Simulation summary

1. Ag$_2$ZnF$_5$ [Cmcm], (010) face, thickness t = 10.8 Å: DFT-HSE06 (remark: doubtful: it includes the strain energy of another functional's geometry) surface energy per unit area 0.16 J m⁻²
2. Hf3ZrC4 [P4/mmm], (110) surface, 4.6 Å film: HISS (remark: doubtful: it includes the strain energy of another functional's geometry) surface energy per unit area 1.93 J m⁻²